chalcopyrite copper aluminium disulphide (I4̄2d) by r2SCAN+rVV10 → shear modulus of elasticity 38 GPa, Young's modulus 100 GPa
LaIr2O6 (P-31m) by DFT (r2SCAN) → formation energy from the elements -1.66 eV per atom